{"compound": "amorphous 2:3:1 indium-gallium-zinc oxide", "system": "O atom (of a hydroxyl; neighbours Ga at 1.91 Å (which has 4 O), In at 2.29 Å (6 O), In at 2.52 Å (4 O); H at 0.997 Å; 1.0 Å from the defect) at interstitial H (charge -1; as a hydroxyl; nearest metals Ga at 2.3 Å, Ga at 2.3 Å, Ga at 2.7 Å, In at 2.8 Å and In at 2.9 Å)", "method": "DFT (r2SCAN)", "remark": "such values missed their lab check; a learned potential made the glass; metals trap two of the electrons, and in HSE06 such forms are almost never as stable as charge +1; the sign means little, as η is near 1", "quadrupole coupling C_Q of ¹⁷O [MHz]": -4.73, "field-gradient asymmetry η": 0.96}
{"compound": "amorphous Ga-Zn oxide (Ga:Zn = 1:1)", "system": "O atom (bonded to 2 Ga and 1 Zn at 1.87 to 1.99 Å), defect-free, quenched sample 6", "method": "LAK on r2SCAN geometries", "remark": "such values missed their lab check; a learned potential made the glass", "quadrupole coupling C_Q of ¹⁷O [MHz]": 5.55}
{"compound": "amorphous 1:4:1 indium-gallium-zinc oxide", "system": "O atom (neighbours Ga at 1.80 Å (which has 4 O), Ga at 2.03 Å (3 O), In at 2.11 Å (5 O); 3.17 Å from the defect) at an O vacancy (charge 0; the missing O was bonded to 1 In and 3 Ga; nearest metals Ga at 1.5 Å, Ga at 2.0 Å, Ga at 2.4 Å, In at 2.5 Å and Ga at 3.2 Å)", "method": "HSE06 on r2SCAN geometries", "remark": "such values missed their lab check; a learned potential made the glass", "quadrupole coupling C_Q of ¹⁷O [MHz]": 5.63, "field-gradient asymmetry η": 0.29}
{"compound": "amorphous In-Zn-O with In:Zn = 1:5", "system": "O atom (bonded to 4 Zn; 3.01 Å from the defect) at interstitial H (charge -1; as H on metal; nearest metals Zn at 1.6 Å, Zn at 1.7 Å, Zn at 2.9 Å, Zn at 3.2 Å and Zn at 3.2 Å)", "method": "LAK on r2SCAN geometries", "remark": "such values missed their lab check; a learned potential made the glass; usually not the lowest form at this charge; includes a lasting rearrangement of the glass", "quadrupole coupling C_Q of ¹⁷O [MHz]": 1.43}
{"compound": "amorphous 1:2:1 indium-gallium-zinc oxide", "system": "O atom (bonded to 1 In, 1 Ga and 1 Zn; 2.93 Å from the defect) at an O vacancy with one H 2.3 Å away (charge -1; as H on metal; the missing O was bonded to 1 In, 2 Ga and 1 Zn; the metals nearest to the vacant site are Ga at 1.6 Å, In at 1.7 Å, Ga at 2.5 Å, Zn at 2.6 Å and In at 3.7 Å)", "method": "LAK on r2SCAN geometries", "remark": "such values missed their lab check; a learned potential made the glass; metals trap two of the electrons, and in HSE06 such forms are almost never as stable as charge +1", "quadrupole coupling C_Q of ¹⁷O [MHz]": 3.79}
{"compound": "amorphous 3:2:1 indium-gallium-zinc oxide", "system": "O atom (bonded to 1 Ga and 3 Zn; 2.60 Å from the defect) at an O vacancy with one H 2.9 Å away (charge -1; as H on metal; the missing O was bonded to 1 In, 1 Ga and 2 Zn; the metals nearest to the vacant site are Ga at 1.7 Å, In at 1.9 Å, Zn at 2.2 Å, Zn at 2.3 Å and In at 3.6 Å)", "method": "DFT (r2SCAN)", "remark": "such values missed their lab check; a learned potential made the glass; it may ionize in a larger cell; metals trap two of the electrons, and in HSE06 such forms are almost never as stable as charge +1; the sign means little, as η is near 1", "quadrupole coupling C_Q of ¹⁷O [MHz]": 2.40, "field-gradient asymmetry η": 0.99}
{"compound": "amorphous In-Ga-Zn oxide (In:Ga:Zn = 1:1:2)", "system": "O atom (bonded to 1 In and 2 Ga; 2.95 Å from the defect) at an O vacancy with one H 3.4 Å away (charge -1; as H on metal; the missing O was bonded to 1 Ga and 3 Zn; the metals nearest to the vacant site are Zn at 1.5 Å, Ga at 1.6 Å, Zn at 2.8 Å, Zn at 3.3 Å and Zn at 3.4 Å)", "method": "LAK on r2SCAN geometries", "remark": "such values missed their lab check; a learned potential made the glass; metals trap two of the electrons, and in HSE06 such forms are almost never as stable as charge +1", "quadrupole coupling C_Q of ¹⁷O [MHz]": 5.46}
{"compound": "amorphous Ga-Zn-O with Ga:Zn = 2:1", "system": "O atom (bonded to 2 Ga and 2 Zn; 3.85 Å from the defect) at an O vacancy holding two H (charge +2; as one H on metal and a hydroxyl; the missing O was bonded to 2 Ga and 1 Zn; nearest metals Ga at 1.7 Å, Zn at 2.0 Å, Ga at 2.5 Å, Zn at 2.9 Å and Ga at 3.1 Å)", "method": "DFT (r2SCAN)", "remark": "such values missed their lab check; a learned potential made the glass; includes a lasting rearrangement of the glass", "quadrupole coupling C_Q of ¹⁷O [MHz]": 2.80, "field-gradient asymmetry η": 0.71}
{"compound": "amorphous In-Zn-O with In:Zn = 2:1", "system": "O atom (neighbours In at 2.14 Å (which has 5 O), In at 2.17 Å (6 O), In at 2.19 Å (5 O), In at 2.25 Å (5 O); 2.91 Å from the defect) at an O vacancy (charge +2; the missing O was bonded to 2 In and 2 Zn; nearest metals Zn at 2.0 Å, In at 2.2 Å, Zn at 2.3 Å, In at 2.4 Å and In at 3.6 Å)", "method": "HSE06 on r2SCAN geometries", "remark": "such values missed their lab check; a learned potential made the glass; includes a lasting rearrangement of the glass; the sign means little, as η is near 1", "quadrupole coupling C_Q of ¹⁷O [MHz]": 2.76, "field-gradient asymmetry η": 0.94}
{"compound": "amorphous Ga-Zn oxide (Ga:Zn = 1:5)", "system": "O atom (bonded to 4 Zn; 3.07 Å from the defect) at an O vacancy holding one H (charge +1; as H on metal; the missing O was bonded to 1 Ga and 2 Zn; nearest metals Ga at 1.7 Å, Zn at 1.9 Å, Zn at 2.1 Å, Ga at 3.2 Å and Zn at 3.2 Å)", "method": "DFT (r2SCAN)", "remark": "such values missed their lab check; a learned potential made the glass", "quadrupole coupling C_Q of ¹⁷O [MHz]": -2.00, "field-gradient asymmetry η": 0.54}
{"compound": "amorphous In-Ga-O with In:Ga = 2:1", "system": "O atom (bonded to 3 In; 3.40 Å from the defect) at an O vacancy holding one H (charge +1; as H on metal; the missing O was bonded to 2 In and 1 Ga; nearest metals Ga at 2.0 Å, In at 2.1 Å, In at 2.2 Å, In at 3.4 Å and In at 3.6 Å)", "method": "HSE06 on r2SCAN geometries", "remark": "such values missed their lab check; a learned potential made the glass; includes a lasting rearrangement of the glass", "quadrupole coupling C_Q of ¹⁷O [MHz]": 6.16}
{"compound": "amorphous Ga-Zn oxide (Ga:Zn = 1:2)", "system": "O atom (bonded to 1 Ga and 2 Zn; 3.79 Å from the defect) at an O vacancy (charge +2; the missing O was bonded to 1 Ga and 2 Zn; nearest metals Zn at 1.9 Å, Ga at 2.2 Å, Zn at 2.6 Å, Ga at 3.2 Å and Ga at 3.9 Å)", "method": "HSE06 on r2SCAN geometries", "remark": "such values missed their lab check; a learned potential made the glass; includes a lasting rearrangement of the glass; the sign means little, as η is near 1", "quadrupole coupling C_Q of ¹⁷O [MHz]": 4.84}
{"compound": "amorphous 3:1:1 indium-gallium-zinc oxide", "system": "O atom (bonded to 3 In and 1 Zn; 2.71 Å from the defect) at an O vacancy (charge +2; the missing O was bonded to 3 In and 1 Zn; nearest metals In at 2.2 Å, In at 2.4 Å, Zn at 2.7 Å, In at 2.7 Å and Zn at 2.9 Å)", "method": "HSE06 on r2SCAN geometries", "remark": "such values missed their lab check; a learned potential made the glass", "quadrupole coupling C_Q of ¹⁷O [MHz]": 3.56}
{"compound": "amorphous In2O3", "system": "O atom (bonded to 4 In at 2.07 to 2.49 Å), defect-free, quenched sample 5", "method": "r2SCAN with semicore states", "remark": "such values missed their lab check; a learned potential made the glass", "quadrupole coupling C_Q of ¹⁷O [MHz]": -1.31}
{"compound": "amorphous In-Ga-Zn oxide (In:Ga:Zn = 2:1:3)", "system": "O atom (bonded to 1 In and 3 Zn at 1.93 to 2.19 Å), defect-free, quenched sample 7", "method": "r2SCAN with semicore states", "remark": "such values missed their lab check; a learned potential made the glass", "quadrupole coupling C_Q of ¹⁷O [MHz]": -1.98}
{"compound": "amorphous In-Ga-O with In:Ga = 1:2", "system": "O atom (bonded to 1 In and 2 Ga; 2.88 Å from the defect) at interstitial H (charge +1; as a hydroxyl; nearest metals Ga at 2.3 Å, Ga at 2.7 Å, In at 2.7 Å, Ga at 2.8 Å and Ga at 2.9 Å)", "method": "DFT (r2SCAN)", "remark": "such values missed their lab check; a learned potential made the glass; includes a lasting rearrangement of the glass", "quadrupole coupling C_Q of ¹⁷O [MHz]": 5.95, "field-gradient asymmetry η": 0.20}
{"compound": "amorphous Ga-Zn-O with Ga:Zn = 5:1", "system": "O atom (bonded to 3 Ga at 1.86 to 1.91 Å) (the lower in coupling of 2 such), melt-quench model no. 3, without defects", "method": "LAK on r2SCAN geometries", "remark": "such values missed their lab check; a learned potential made the glass", "quadrupole coupling C_Q of ¹⁷O [MHz]": 5.29}
{"compound": "amorphous In-Zn-O with In:Zn = 5:1", "system": "O atom (bonded to 4 In; 2.93 Å from the defect) at interstitial H (charge -1; as a hydroxyl; nearest metals Zn at 2.5 Å, In at 2.6 Å, In at 2.9 Å, In at 2.9 Å and In at 3.0 Å)", "method": "LAK on r2SCAN geometries", "remark": "such values missed their lab check; a learned potential made the glass; it may ionize in a larger cell; metals trap two of the electrons, and in HSE06 such forms are almost never as stable as charge +1", "quadrupole coupling C_Q of ¹⁷O [MHz]": -1.91}
{"compound": "amorphous In-Zn oxide (In:Zn = 1:2)", "system": "O atom (bonded to 2 In and 2 Zn; 3.09 Å from the defect) at an O vacancy holding one H (charge -1; as H on metal; the missing O was bonded to 5 Zn; nearest metals Zn at 1.8 Å, Zn at 1.9 Å, Zn at 2.1 Å, Zn at 2.2 Å and Zn at 2.3 Å)", "method": "HSE06 on r2SCAN geometries", "remark": "such values missed their lab check; a learned potential made the glass; it may ionize in a larger cell; metals trap two of the electrons, and in HSE06 such forms are almost never as stable as charge +1", "quadrupole coupling C_Q of ¹⁷O [MHz]": -2.17}
{"compound": "amorphous In-Ga-O with In:Ga = 1:5", "system": "O atom (bonded to 1 In and 2 Ga; to 1 In and 3 Ga without the defect; 3.62 Å from the defect) at interstitial H (charge -1; as a hydroxyl; nearest metals Ga at 2.2 Å, In at 2.6 Å, Ga at 2.8 Å, Ga at 2.8 Å and Ga at 3.1 Å)", "method": "LAK on r2SCAN geometries", "remark": "such values missed their lab check; a learned potential made the glass; metals trap two of the electrons, and in HSE06 such forms are almost never as stable as charge +1; includes a lasting rearrangement of the glass", "quadrupole coupling C_Q of ¹⁷O [MHz]": 5.25}
{"compound": "amorphous form of Ga2O3", "system": "O atom (bonded to 3 Ga; 3.64 Å from the defect) at an O vacancy holding one H (charge +1; as H on metal; the missing O was bonded to 3 Ga; nearest metals Ga at 1.9 Å, Ga at 2.2 Å, Ga at 2.6 Å, Ga at 2.7 Å and Ga at 2.9 Å)", "method": "LAK on r2SCAN geometries", "remark": "such values missed their lab check; a learned potential made the glass", "quadrupole coupling C_Q of ¹⁷O [MHz]": 4.49}
{"compound": "amorphous 5:1:3 indium-gallium-zinc oxide", "system": "O atom (bonded to 2 In and 2 Zn; 2.85 Å from the defect) at an O vacancy holding two H (charge +2; as one H on metal and a hydroxyl; the missing O was bonded to 2 In and 2 Zn; nearest metals In at 1.9 Å, Zn at 2.1 Å, Zn at 2.2 Å, In at 2.6 Å and Zn at 3.7 Å)", "method": "HSE06 on r2SCAN geometries", "remark": "such values missed their lab check; a learned potential made the glass", "quadrupole coupling C_Q of ¹⁷O [MHz]": 4.20}
{"compound": "amorphous 1:3:6 indium-gallium-zinc oxide", "system": "O atom (bonded to 2 Ga and 1 Zn; 3.38 Å from the defect) at an O vacancy with one H 3.7 Å away (charge -1; as H on metal; the missing O was bonded to 1 Ga and 3 Zn; the metals nearest to the vacant site are Ga at 1.3 Å, Ga at 1.7 Å, Zn at 2.3 Å, Zn at 3.3 Å and Zn at 3.4 Å)", "method": "DFT (r2SCAN)", "remark": "such values missed their lab check; a learned potential made the glass; metals trap two of the electrons, and in HSE06 such forms are almost never as stable as charge +1", "quadrupole coupling C_Q of ¹⁷O [MHz]": 4.83, "field-gradient asymmetry η": 0.39}
{"compound": "amorphous InGaZnO4 (cooled at 3 K/ps)", "system": "O atom (neighbours Zn at 1.90 Å (which has 5 O), Zn at 2.00 Å (4 O), In at 2.13 Å (5 O); 2.42 Å from the defect) at an O vacancy with one H 2.4 Å away (charge -1; as H on metal; the missing O was bonded to 2 Ga and 1 Zn; the metals nearest to the vacant site are Zn at 1.4 Å, Ga at 1.4 Å, Ga at 2.0 Å, Zn at 3.4 Å and Zn at 3.7 Å)", "method": "DFT (r2SCAN)", "remark": "such values missed their lab check; a learned potential made the glass; it may ionize in a larger cell; metals trap two of the electrons, and in HSE06 such forms are almost never as stable as charge +1", "quadrupole coupling C_Q of ¹⁷O [MHz]": -2.47, "field-gradient asymmetry η": 0.14}
{"compound": "amorphous In-Ga-O with In:Ga = 1:1", "system": "O atom (bonded to 3 Ga; 3.24 Å from the defect) at an O vacancy holding one H (charge -1; as H on metal; the missing O was bonded to 3 In and 1 Ga; nearest metals In at 1.6 Å, Ga at 1.7 Å, In at 2.4 Å, In at 2.4 Å and Ga at 3.6 Å)", "method": "DFT (r2SCAN)", "remark": "such values missed their lab check; a learned potential made the glass; metals trap two of the electrons, and in HSE06 such forms are almost never as stable as charge +1", "quadrupole coupling C_Q of ¹⁷O [MHz]": 7.07, "field-gradient asymmetry η": 0.11}
{"compound": "amorphous 1:3:2 indium-gallium-zinc oxide", "system": "O atom (bonded to 1 In, 1 Ga and 2 Zn; 3.26 Å from the defect) at an O vacancy (charge 0; the missing O was bonded to 2 Ga and 2 Zn; nearest metals Zn at 1.5 Å, Ga at 1.5 Å, Zn at 2.3 Å, Ga at 2.3 Å and Ga at 3.5 Å)", "method": "LAK on r2SCAN geometries", "remark": "such values missed their lab check; a learned potential made the glass", "quadrupole coupling C_Q of ¹⁷O [MHz]": -2.55}
{"compound": "amorphous 10:1:1 indium-gallium-zinc oxide", "system": "O atom (bonded to 3 In; 2.73 Å from the defect) at an O vacancy (charge +2; the missing O was bonded to 2 In and 1 Zn; nearest metals In at 2.4 Å, Zn at 2.5 Å, In at 2.6 Å, In at 3.3 Å and In at 3.6 Å)", "method": "LAK on r2SCAN geometries", "remark": "such values missed their lab check; a learned potential made the glass; the structure isn't a minimum in HSE06; includes a lasting rearrangement of the glass", "quadrupole coupling C_Q of ¹⁷O [MHz]": 4.70}
{"compound": "amorphous In-Zn-O with In:Zn = 1:3", "system": "O atom (bonded to 2 In and 2 Zn; 3.28 Å from the defect) at an O vacancy with one H 2.2 Å away (charge -1; as H on metal; the missing O was bonded to 1 In and 3 Zn; the metals nearest to the vacant site are Zn at 1.6 Å, In at 1.9 Å, Zn at 2.1 Å, Zn at 2.2 Å and Zn at 3.2 Å)", "method": "HSE06 on r2SCAN geometries", "remark": "such values missed their lab check; a learned potential made the glass; the structure isn't a minimum in HSE06; it may ionize in a larger cell; metals trap two of the electrons, and in HSE06 such forms are almost never as stable as charge +1", "quadrupole coupling C_Q of ¹⁷O [MHz]": 2.51}
{"compound": "amorphous 5:1:6 indium-gallium-zinc oxide", "system": "O atom (bonded to 3 In and 1 Zn; 3.90 Å from the defect) at an O vacancy (charge 0; the missing O was bonded to 4 Zn; nearest metals Zn at 1.6 Å, Zn at 1.6 Å, Zn at 1.7 Å, Zn at 2.1 Å and Ga at 3.5 Å)", "method": "DFT (r2SCAN)", "remark": "such values missed their lab check; a learned potential made the glass; the sign means little, as η is near 1", "quadrupole coupling C_Q of ¹⁷O [MHz]": 1.74, "field-gradient asymmetry η": 0.97}
{"compound": "amorphous 2:1:1 indium-gallium-zinc oxide", "system": "O atom (bonded to 2 In and 1 Ga; to 1 In and 1 Ga without the defect; 3.42 Å from the defect) at an O vacancy (charge 0; the missing O was bonded to 1 In and 2 Ga; nearest metals In at 1.6 Å, Ga at 1.7 Å, Ga at 2.2 Å, Zn at 3.4 Å and Zn at 3.5 Å)", "method": "LAK on r2SCAN geometries", "remark": "such values missed their lab check; a learned potential made the glass", "quadrupole coupling C_Q of ¹⁷O [MHz]": 3.41}
{"compound": "amorphous 4:1:1 indium-gallium-zinc oxide", "system": "O atom (bonded to 4 In; 3.96 Å from the defect) at interstitial H (charge -1; as a hydroxyl; nearest metals Zn at 2.4 Å, In at 2.5 Å, Zn at 2.7 Å, In at 2.8 Å and In at 3.0 Å)", "method": "HSE06 on r2SCAN geometries", "remark": "such values missed their lab check; a learned potential made the glass; it may ionize in a larger cell; metals trap two of the electrons, and in HSE06 such forms are almost never as stable as charge +1", "quadrupole coupling C_Q of ¹⁷O [MHz]": -3.01}
{"compound": "amorphous In-Zn-O with In:Zn = 1:1", "system": "O atom (bonded to 2 In and 2 Zn; to 2 In and 3 Zn without the defect; 3.85 Å from the defect) at interstitial H (charge -1; as H on metal; nearest metals In at 1.8 Å, Zn at 2.6 Å, In at 3.1 Å, Zn at 3.1 Å and Zn at 3.1 Å)", "method": "HSE06 on r2SCAN geometries", "remark": "such values missed their lab check; a learned potential made the glass; usually not the lowest form at this charge", "quadrupole coupling C_Q of ¹⁷O [MHz]": 1.68}